Simulation summary

With transition-state theory on r2SCAN+rVV10, we obtain for the etch step Cl(g) → Cl (on the site's own Si), with the surface's Ge-Si (the named bond) parted (the first reaction of Cl• near the Si-Ge back bond of (*Ge)(*Si)SiCl2; once the site has reacted with 1 Cl2; Ge in place of one of the site's Si neighbours) on Si(100)(2×1)-Cl, one Cl atop each dimer atom (1.18 nm² cell) (remark: this method missed its lab check on barriers; another bond may react more easily; includes the strain of a crowded layer; semilocal DFT tends to lower or remove radicals' barriers; the path was followed in a higher electronic state; the saddle may be that of another motion) a log10(k/s⁻¹) from the adsorbed state at 25 °C of 10.7, a log10(k/s⁻¹) from the adsorbed state at 250 °C of 11.3 and a log10(k/s⁻¹) from the adsorbed state at 600 °C of 11.6.
With transition-state theory on r2SCAN+rVV10, we obtain for the reaction NH2* → NH* + H* (ligand's decomposition on a metal; following NH3 → NH2* + H) on bare Mo(110) (1.12 nm² cell) a log10 of the rate coefficient for crossing the barrier, in s⁻¹, at 100 °C of 8.3, a log10 of the rate coefficient for crossing the barrier, in s⁻¹, at 200 °C of 9.3, a log10 of the rate coefficient for crossing the barrier, in s⁻¹, at 300 °C of 9.9 and a log10 of the rate coefficient for crossing the barrier, in s⁻¹, at 400 °C of 10.4.
Calculations on the reaction C (second layer) + Si (top layer) → C (top layer) + Si (second layer) (direct exchange between the top two layers; the two bonded atoms swap places directly, with no adatom or vacancy to help) on H-passivated Si(001)-(2×1) with −3.0% biaxial in-plane strain (2.22 nm² cell) with transition-state theory on r2SCAN+rVV10 (remark: not checked against measurements) yield a log10 of the rate coefficient for crossing the barrier, in s⁻¹, at 400 °C of -10.9, a log10 of the rate coefficient for crossing the barrier, in s⁻¹, at 600 °C of -5.2, a log10 of the rate coefficient for crossing the barrier, in s⁻¹, at 800 °C of -1.7 and a log10 of the rate coefficient for crossing the barrier, in s⁻¹, at 1000 °C of 0.8.
With transition-state theory on HSE06-D3(BJ)//r2SCAN+rVV10, we obtain for the reaction O-GaMe2* + H2O → O-GaMe(OH)* + CH4 (co-reactant's ligand exchange; following O-H* + GaMe3 → O-GaMe2* + CH4; the grafted Ga is bonded to one O and one OH of the surface) on hydroxylated rutile SnO2(110), with 4.7 terminal OH and 4.7 bridging OH per nm² (1.29 nm² cell) (remark: r2SCAN+rVV10 missed its lab check on barriers; sensitive to the slab's thickness) a log10(k/s⁻¹) from the adsorbed state at 300 °C of 2.3 and a log10(k/s⁻¹) from the adsorbed state at 400 °C of 4.0.
With transition-state theory on rev-vdW-DF2//r2SCAN+rVV10, we obtain for the reaction H* + H* → H2(g) (recombinative desorption) at two top atoms that surface each other across a trough (Ge-H and Sn-H) on H-covered Ge(110) (1.36 nm² cell) (remark: r2SCAN+rVV10 missed its lab check on barriers) a log10 of the rate coefficient for crossing the barrier, in s⁻¹, at 300 °C of 6.1, a log10 of the rate coefficient for crossing the barrier, in s⁻¹, at 400 °C of 7.4 and a log10 of the rate coefficient for crossing the barrier, in s⁻¹, at 500 °C of 8.3.
With transition-state theory on rev-vdW-DF2//r2SCAN+rVV10, we obtain for the reaction O-H* + InCp → O-In* + CpH (first ligand exchange) on hydroxylated β-Ga2O3(010), with 5.8 terminal OH and 5.8 bridging OH per nm² (1.37 nm² cell) (remark: r2SCAN+rVV10 missed its lab check on barriers) a log10(k/s⁻¹) from the adsorbed state at 300 °C of 8.6 and a log10(k/s⁻¹) from the adsorbed state at 400 °C of 9.2.
With transition-state theory on ωB97M-V//r2SCAN+rVV10, we obtain for the reaction O-Hf(NEtMe)3* → O-Hf(NEtMe)(NMeCHMe)* + HNEtMe (hydrogen transfer between ligands; following O-H* + Hf(NEtMe)4 → O-Hf(NEtMe)3* + HNEtMe; the grafted Hf is bonded to one O and one OH of the surface) on α-cristobalite SiO$_{2}$(101) with single silanols (one OH per surface Si) at 4.9 per nm² (1.63 nm² cell) (remark: not checked against measurements; the products lie above the transition state) a log10 of the rate coefficient for crossing the barrier, in s⁻¹, at 100 °C of -7.1, a log10 of the rate coefficient for crossing the barrier, in s⁻¹, at 200 °C of -2.9, a log10 of the rate coefficient for crossing the barrier, in s⁻¹, at 300 °C of -0.1 and a log10 of the rate coefficient for crossing the barrier, in s⁻¹, at 400 °C of 1.9.
With transition-state theory on r2SCAN+rVV10, we obtain for the ligand transfer O* + NbCl5 → O-NbCl4* + Cl*, which hands Cl to a top In atom (originally bonded to 5 O) on pristine bixbyite In$_{2}$O$_{3}$(111) surface (1.78 nm² cell) (remark: not checked against measurements; a higher saddle may lie on the way) a log10(k/s⁻¹) from the adsorbed state at 150 °C of 0.2, a log10(k/s⁻¹) from the adsorbed state at 250 °C of 2.4 and a log10(k/s⁻¹) from the adsorbed state at 350 °C of 3.9.
Calculations on the reaction Cl* + H* → HCl(g) (recombinative desorption) at neighbouring atoms of two dimers in one row (Si-Cl and Si-H) on H-terminated Si$_{0.5}$Ge$_{0.5}$(001)-(2×1) apart from the reaction site (2.46 nm² cell) with transition-state theory on HSE06-D3(BJ)//r2SCAN+rVV10 (remark: r2SCAN+rVV10 missed its lab check on barriers; one random arrangement of the alloy; the products lie above the transition state) yield a log10 of the rate coefficient for crossing the barrier, in s⁻¹, at 400 °C of -8.0, a log10 of the rate coefficient for crossing the barrier, in s⁻¹, at 600 °C of -2.9, a log10 of the rate coefficient for crossing the barrier, in s⁻¹, at 800 °C of 0.3 and a log10 of the rate coefficient for crossing the barrier, in s⁻¹, at 1000 °C of 2.5.
With transition-state theory on HSE06-D3(BJ)//r2SCAN+rVV10, we obtain for the reaction O-In(NMe2)2* + H2O → O-In(NMe2)(OH)* + HNMe2 (co-reactant's ligand exchange; following O-H* + In(NMe2)3 → O-In(NMe2)2* + HNMe2; the grafted In is bonded to one O and one OH of the surface) on a-InGaZnO$_{4}$ surface, OH coverage 6.9 nm⁻² (1.16 nm² cell) (remark: r2SCAN+rVV10 missed its lab check on barriers; a barrierless path may exist; one patch of a glass that a learned potential made; the products lie above the transition state) a log10(k/s⁻¹) from the adsorbed state at 100 °C of 9.5, a log10(k/s⁻¹) from the adsorbed state at 200 °C of 10.2, a log10(k/s⁻¹) from the adsorbed state at 300 °C of 10.6 and a log10(k/s⁻¹) from the adsorbed state at 400 °C of 10.9.
Calculations on the reaction H* + H* → H2(g) (recombinative desorption) at the two atoms of one dimer (Si-H and Sn-H) on Si(001)-(2×1):H (2.36 nm² cell) with transition-state theory on rev-vdW-DF2//r2SCAN+rVV10 (remark: r2SCAN+rVV10 missed its lab check on barriers; a higher saddle may lie on the way; the surface rearranged as it relaxed) yield a log10 of the rate coefficient for crossing the barrier, in s⁻¹, at 400 °C of 1.4, a log10 of the rate coefficient for crossing the barrier, in s⁻¹, at 600 °C of 4.2, a log10 of the rate coefficient for crossing the barrier, in s⁻¹, at 800 °C of 5.9 and a log10 of the rate coefficient for crossing the barrier, in s⁻¹, at 1000 °C of 7.1.
Calculations on the reaction N-H* + Hf(NMe2)4 → N-Hf(NMe2)3* + HNMe2 (first ligand exchange) on amorphous Si3N4 with 4.3 NH2 and 4.3 NH per nm² (1.16 nm² cell) with transition-state theory on ωB97M-V//r2SCAN+rVV10 (remark: r2SCAN+rVV10 missed its lab check on barriers; a more strongly bound state lies off this path; its edge-sharing tetrahedra may be unusually reactive; one patch of a glass that a learned potential made) yield a log10(k/s⁻¹) from the adsorbed state at 100 °C of 7.1, a log10(k/s⁻¹) from the adsorbed state at 200 °C of 8.2, a log10(k/s⁻¹) from the adsorbed state at 300 °C of 8.9 and a log10(k/s⁻¹) from the adsorbed state at 400 °C of 9.5.
Calculations on the reaction O-Zr(C5H5)(NMe2)2* + H2O → O-Zr(C5H5)(NMe2)(OH)* + HNMe2 (co-reactant's ligand exchange; following O-H* + ZrCp(NMe2)3 → O-Zr(C5H5)(NMe2)2* + HNMe2; the grafted Zr is bonded to two O of the surface) on m-ZrO$_{2}$($\bar{1}$11) surface hydroxylated with 4.5 bridge-bonded OH per nm² (1.33 nm² cell) with transition-state theory on rev-vdW-DF2//r2SCAN+rVV10 (remark: r2SCAN+rVV10 missed its lab check on barriers; a higher saddle may lie on the way; the barrier may be largely the molecule's release from another site) yield a log10(k/s⁻¹) from the adsorbed state at 400 °C of 1.0.
With transition-state theory on r2SCAN+rVV10, we obtain for the reaction As (adatom) + Ge (top layer) → As (top layer) + Ge (adatom) (an adatom's exchange into the top layer) on clean Si(001)-2×1, with its top layer of Ge (2.36 nm² cell) (remark: not checked against measurements) a log10 of the rate coefficient for crossing the barrier, in s⁻¹, at 400 °C of 6.9, a log10 of the rate coefficient for crossing the barrier, in s⁻¹, at 600 °C of 8.2, a log10 of the rate coefficient for crossing the barrier, in s⁻¹, at 800 °C of 9.1 and a log10 of the rate coefficient for crossing the barrier, in s⁻¹, at 1000 °C of 9.7.
With transition-state theory on ωB97M-V//r2SCAN+rVV10, we obtain for the reaction O-H* + ZrCl4 → O-ZrCl3* + HCl (first ligand exchange) on a-HfO$_{2}$ surface, OH coverage 6.7 nm⁻² (1.19 nm² cell) (remark: r2SCAN+rVV10 missed its lab check on barriers; one patch of a glass that a learned potential made; the saddle may be that of another motion) a log10(k/s⁻¹) from the adsorbed state at 100 °C of -4.0, a log10(k/s⁻¹) from the adsorbed state at 200 °C of -0.2, a log10(k/s⁻¹) from the adsorbed state at 300 °C of 2.2 and a log10(k/s⁻¹) from the adsorbed state at 400 °C of 4.0.
Calculations on the reaction C (second layer) + Ge (top layer) → C (top layer) + Ge (second layer) (direct exchange between the top two layers; the two bonded atoms swap places directly, with no adatom or vacancy to help) on Ge(001)-(2×1):Cl (2.56 nm² cell) with transition-state theory on r2SCAN+rVV10 (remark: not checked against measurements) yield a log10 of the rate coefficient for crossing the barrier, in s⁻¹, at 300 °C of -9.2, a log10 of the rate coefficient for crossing the barrier, in s⁻¹, at 400 °C of -5.8 and a log10 of the rate coefficient for crossing the barrier, in s⁻¹, at 500 °C of -3.3.